DFT results

1. c-Si, lattice vacancy neighboring a H interstitial defect, overall spin moment 1 μB when the defect charge is 0, 2 μB when it is -1: r2SCAN + one-dimensional multiphonon theory with HSE06 coupling (remark: the spin is unsure; the carrier changes its orbital on the way; from an extrapolated curve; other routes probably dominate; such values missed their lab check badly, and real capture can be far faster) hole capture cross-section σ_p at 300 K via direct multiphonon emission, defect charge q = -1 before capture 1.6e-17 cm²
2. wurtzite GaN, interstitial N, overall spin moment 2 μB when the defect charge is +1, 1 μB when it is 0: HSE06 + one-dimensional multiphonon theory (remark: from an extrapolated curve; depends on where the coupling is taken; such values missed their lab check badly, and real capture can be far faster) hole capture cross-section σ_p at 300 K via direct multiphonon emission, defect charge q = 0 before capture 2.3e-18 cm², hole capture cross-section σ_p at 150 K via direct multiphonon emission, defect charge q = 0 before capture 8.2e-19 cm², hole capture cross-section σ_p at 450 K via direct multiphonon emission, defect charge q = 0 before capture 6.2e-18 cm², nonradiative hole capture coefficient at 300 K, direct multiphonon emission, for a centre initially in charge state 0 2.3e-11 cm³/s, thermal activation energy of σ_p near 300 K, hole capture by the defect in charge state 0 0.06 eV
3. 4H-SiC, Rh interstitial defect, M_tot = 2 μ_B at q = +1, M_tot = 1 μ_B at q = 0, metastable state at q = 0: HSE06 + one-dimensional multiphonon theory (remark: the spin is unsure; the carrier changes its orbital on the way; one vibration describes it poorly; depends on where the coupling is taken; such values missed their lab check badly, and real capture can be far faster) hole capture cross-section σ_p at 300 K via direct multiphonon emission, defect charge q = 0 before capture 9.5e-19 cm², hole capture cross-section σ_p at 150 K via direct multiphonon emission, defect charge q = 0 before capture 7.8e-19 cm², hole capture cross-section σ_p at 450 K via direct multiphonon emission, defect charge q = 0 before capture 1.5e-18 cm², nonradiative hole capture coefficient at 300 K, direct multiphonon emission, for a centre initially in charge state 0 8.7e-12 cm³/s, thermal activation energy of σ_p near 300 K, hole capture by the defect in charge state 0 0.02 eV
4. monoclinic ZrO2, Zr vacancy defect, overall spin moment 1 μB when the defect charge is -3, 0 μB when it is -4: HSE06 + one-dimensional multiphonon theory (remark: one charge is never the lowest (negative U); the carrier changes its orbital on the way; the host also self-traps holes; from an extrapolated curve; near or past the s-wave limit, so it only shows fast capture; such values missed their lab check badly, and real capture can be far faster) hole capture cross-section σ_p at 300 K via direct multiphonon emission, defect charge q = -4 before capture 7.1e-14 cm², hole capture cross-section σ_p at 150 K via direct multiphonon emission, defect charge q = -4 before capture 1.3e-13 cm², hole capture cross-section σ_p at 450 K via direct multiphonon emission, defect charge q = -4 before capture 5e-14 cm², nonradiative hole capture coefficient at 300 K, direct multiphonon emission, for a centre initially in charge state -4 4.6e-07 cm³/s, thermal activation energy of σ_p near 300 K, hole capture by the defect in charge state -4 -0.02 eV
5. monoclinic HfO2 (P21/c), In on Hf's site next to a vacancy of O, on the O site with 3 Hf neighbours at a mean 2.08 Å, net spin 1 μB at charge 0 and 0 μB at charge -1: HISS + one-dimensional multiphonon theory with HSE06 coupling (remark: one charge is never the lowest (negative U); one vibration describes it poorly; depends on where the coupling is taken; such values missed their lab check badly, and real capture can be far faster) electron capture cross-section σ_n at 300 K via direct multiphonon emission, defect charge q = 0 before capture 2.1e-17 cm²
6. InGaZnO4 (P2/m), S atom occupying an O lattice site, cation-ordered model, O sublattice site surrounded by 2 Ga + 2 Zn at 1.99 Å on average, spin moment 1 μB at charge +3 and 0 μB at charge +2, higher-energy local minimum at charge +3: r2SCAN + one-dimensional multiphonon theory with HSE06 coupling (remark: one charge is never the lowest (negative U); an unsure charge correction; one charge would lose its carrier to a band; other routes probably dominate; such values missed their lab check badly, and real capture can be far faster) electron capture cross-section σ_n at 300 K via direct multiphonon emission, defect charge q = +3 before capture 1.2e-24 cm²
7. beta-Si3N4 (P63/m), C on Si's site next to interstitial H, net spin 1 μB at charge 0 and 0 μB at charge -1, in a metastable form at charge 0: HISS + one-dimensional multiphonon theory with HSE06 coupling (remark: it has rearranged away from the named sites; one charge is never the lowest (negative U); other routes probably dominate; near or past the s-wave limit, so it only shows fast capture; such values missed their lab check badly, and real capture can be far faster) hole capture cross-section σ_p at 300 K via direct multiphonon emission, defect charge q = -1 before capture 2.2e-16 cm²